cubic cobalt phosphoselenide (P213); DFT-LDA; calculated E_g^dir: 1.155 eV
trigonal TiSn3NbS10 (P3m1), Ti_Sn (q = 0) (site 2 of 3), 45-atom simulation cell; r²SCAN+D3(BJ); mean radial displacement of the defect's first coordination shell (positive outward): -0.087 angstrom; largest atomic shift in the host crystal: 0.129 angstrom